Simulation summary

Within a mean-field microkinetic model on optB88-vdW//rev-vdW-DF2 (worse than guessing on published processes), PtSi thermal ALD (Pt(CH2CHCH2)2 → Si2Cl6 → H2 pulse sequence) on PtSi(011) (Si-terminated, b < a < c) (doses: 10 Pa for 2 s then 100 Pa for 10 s then 100 Pa for 10 s, with 5 s purges) (remark: this model missed its lab check; growth from the precursor alone may be false; the model has no sink for the precursor's carbon, so any that stays limits growth; saturation is unsure, as dense layers rebuild the surface; self-limited growth, off the film's composition) is found to have a net growth per cycle of platinum at a deposition temperature of 400 °C of 3.5 atoms/nm² and a net growth per cycle of silicon at a deposition temperature of 400 °C of 0.044 atoms/nm².